Computed values

tetragonal CdP2, Na-for-Cd substitution by r²SCAN, against HSE06's band edges -> E_A − E_V 0.20 eV, deepest defect transition level, from the nearer of the VBM and CBM 0.20 eV
rhombohedral As2Te3, N at an interstitial site by a hydrogen-like model (on r²SCAN+rVV10's band mass) (remark: a hydrogen-like estimate) -> E_A − E_V 0.00 eV, deepest defect transition level, from the nearer of the VBM and CBM 0.00 eV
K4BaTa6Si4O26 (space group Amm2, #38), Al-for-Si substitution by r²SCAN, against HSE06's band edges -> E_A − E_V 0.90 eV, deepest defect transition level, from the nearer of the VBM and CBM 0.90 eV
ZnWO4 (space group P2/c, #13), Li-for-Zn substitution by r²SCAN, against HSE06's band edges -> E_A − E_V 0.65 eV, deepest defect transition level, from the nearer of the VBM and CBM 0.65 eV
CdZn2Se3 (space group Cc), As on Se's site by r²SCAN+rVV10, against HSE06's band edges -> E_A − E_V 0.74 eV, deepest defect transition level, from the nearer of the VBM and CBM 0.74 eV
As2Te2Se (space group R-3m), Mg on As's site by a hydrogen-like model (on r²SCAN+rVV10's band mass) (remark: a hydrogen-like estimate) -> E_A − E_V 0.00 eV, deepest defect transition level, from the nearer of the VBM and CBM 0.00 eV
ScAl3N4 (space group Amm2, #38), Zn-for-Al substitution by r²SCAN, against HSE06's band edges -> E_A − E_V 1.23 eV, deepest defect transition level, from the nearer of the VBM and CBM 1.23 eV
Sr2PtTiO6 (space group I4/m), interstitial F by r²SCAN, against HSE06's band edges -> E_A − E_V 0.54 eV, deepest defect transition level, from the nearer of the VBM and CBM 0.54 eV
NiSi64 (space group R-3m, #166), Fe-for-Si substitution by r²SCAN, against HSE06's band edges -> E_A − E_V 0.82 eV, deepest defect transition level, from the nearer of the VBM and CBM 0.08 eV
Cd4ZnTe5 (space group R3m, #160), Cu-for-Zn substitution by r²SCAN+rVV10, against HSE06's band edges -> E_A − E_V 0.48 eV, deepest defect transition level, from the nearer of the VBM and CBM 0.48 eV
Ag2CdSiSe3S (space group Cm, #8), N-for-S substitution by r²SCAN+rVV10, against HSE06's band edges -> E_A − E_V 0.13 eV, deepest defect transition level, from the nearer of the VBM and CBM 0.13 eV
Cu2MgSiSe3S (space group Cm, #8), P-for-Se substitution by r²SCAN, against HSE06's band edges -> E_A − E_V 0.86 eV, deepest defect transition level, from the nearer of the VBM and CBM 0.86 eV